{"formula": "AlP₀.₉₃₇₅As₀.₀₆₂₅/gallium arsenide, (001) orientation, at the in-plane lattice constant of GaAs", "xc": "HSE06 with spin–orbit coupling", "conduction band offset ΔEc (positive if lower in AlP0.9375As0.0625) [eV]": 0.313, "valence band offset ΔEv (positive if lower in GaAs) [eV]": -0.880, "calculated bandgap of AlP0.9375As0.0625 [eV]": 1.871, "calculated bandgap of GaAs [eV]": 1.304}
{"formula": "hexagonal molybdenum disulfide (0001)/monoclinic strontium pyroborate (001) interface", "xc": "r²SCAN+rVV10 with HSE06 band edges", "valence band offset ΔEv (positive if lower in Sr₂B₂O₅) [eV]": 0.90, "conduction band offset ΔEc (positive if lower in Sr₂B₂O₅) [eV]": -3.82}
{"formula": "Fm-3m Co2FeSi(100) on P4/nmm ZrSiSe(001)", "xc": "r²SCAN+rVV10", "ideal work of separation [J/m^2]": 1.83, "shortest interatomic distance across the interface [Å]": 2.26, "contact potential difference (CPD) [eV]": -0.63}
{"formula": "ZrSi2 on AlSb(001)", "xc": "r²SCAN with HSE06 band edges", "remark": "this method failed a lab check: a barrier's change between two contacts on one III–V crystal; this method failed a lab check: a barrier's change between two nitrides or other such compounds on Si or Ge", "n-type Schottky barrier [eV]": 0.67, "p-type Schottky barrier [eV]": 0.90}